Calculated properties

A neutral vacant In site in InAlPAs (No. 25) (supercell size: 32 atoms) was studied in DFT (LDA) (remark: doubtful: the moment doesn't fit the electron count, so bands are partly filled on this k-mesh), where its calculated widest band gap in the vicinity of the Fermi level equals 0.770 eV and its calculated HOMO-LUMO gap equals 0.000 eV.

Within PBE+D3(BJ), a 2D sheet of ScSbSeTe2 (No. 160) (N = 3 layers) (remark: doubtful) is found to have a workfunction of 3.2 eV.

WTi3Se5S3 (No. 156) was studied in DFT-PBE, where its mean density of states in a window of roughly ±0.4 eV centred on E_F equals 0.346 states/eV per atom.

Within PBEsol+D3(BJ), a neutral vacant Na site in NaNCO (No. 160) (supercell size: 32 atoms) is found to have a total spin magnetic moment of the cell of 1 Bohr magnetons and a largest on-site spin moment of 0.121 Bohr magnetons.

Bi substituting for Ge (next to 1 Ge and 3 Si) in SiGe (Cm) (1 in 18) was studied in DFT (r2SCAN), where its cell parameter a equals 13.08 Å, its lattice parameter b equals 3.943 Å, its lattice constant c equals 5.593 Å, its average distance from the dopant site to its 4 nearest neighbors equals 2.662 Å and its relative change in volume per atom equals 1.744 %.

Within DFT-PBE, the (111) surface plane of vacancy-ordered double perovskite Cs2TeCl6 (t_film = 6.0 Å) is found to have a surface energy per unit area of 0.1 J/m².

Within DFT (LDA), the (010) surface of WMo3 (Cmmm) (8.9 Å film) is found to have a workfunction of 4.9 eV.

Within DFT-PBE, the (010) surface plane of NiAgCu4 (No. 8) (t_film = 5.5 Å) is found to have a surface energy per unit area of 1.4 J/m².

Within CHGNet 0.3.0 (machine-learned potential), the (10-10) surface of 4H-Ag (P63/mmc) (10.2 Å film) is found to have a surface energy per unit area of 0.5 J/m². In the lab, Ag (Fm-3m) shows a mean surface energy of 1.14 J/m².

A neutral vacant Fe site in Fe2Se3O9 (No. 176) (supercell size: 28 atoms) was studied in hybrid DFT (HSE06) (remark: not the ground state; doubtful), where its calculated widest band gap in the vicinity of the Fermi level equals 1.189 eV.

Within PET-OMat-S (machine-learned potential), the (110) surface plane of SrPdPtAs2 (No. 129) (t_film = 8.9 Å) is found to have a surface energy per unit area of 0.6 J/m².

A neutral As vacancy (site 2 of 5) in GaAl5PAs5 (Pm) (24-atom cell, from the pure elements) was studied in DFT-PBE, where its energy of formation equals 3.8 eV.

Within SCAN, ScGe (Cmcm) is found to have a calculated band gap of 0.0 eV.

A neutral In-on-Mg antisite in MgInAlO4 (R3m) (28-atom cell, from the pure elements) was studied in PET-OMat-S (machine-learned potential), where its energy of formation equals 4.2 eV.

Within DFT-PBEsol, InSbSeTe2 (No. 160) (remark: doubtful: the gap is so narrow that the bands may be crossed or inverted) is found to have a calculated E_g (direct) of 0.124 eV.

Within EAM (force field), the (010) surface of PtNiCu2 (C2/m) (5.3 Å film) is found to have a surface energy per unit area of 2.4 J/m².